Calculated properties

At the DFT (LDA) level, SnZnO₂ (P4mm, No. 99) (remark: doubtful) shows a me* of 0.34 m_e. According to rSCAN, Ga2Al2P3As (Pm) (+1.2% biaxial strain in the (100) plane) has a me* of 0.39 m_e. According to PBE+D3(BJ), InCu7O4 (C2/m) has a me* of 0.23 m_e. According to DFT (PBEsol), PbZrO₃ (Amm2, No. 38) ((010) plane strained biaxially by -0.8%) has a me* of 0.33 m_e. According to DFT (PBEsol), ordered Ge₀.₇₅Si₀.₂₅O₂ (C2, No. 5) has a me* of 0.51 m_e. At the r2SCAN+D3(BJ) level, beta-Ge₃N₄ (P6₃/m, No. 176) ((0001) plane strained biaxially by -1%) shows a me* of 0.27 m_e. According to DFT (r2SCAN), Mg2Zn3O5 (Imm2) (-1% biaxial strain in the (001) plane) has a me* of 0.28 m_e. According to DFT (PBEsol), K3NaCr2O8 (P-3m1) (+1% biaxial strain in the (10-10) plane) (remark: doubtful) has a me* of 4.61 m_e.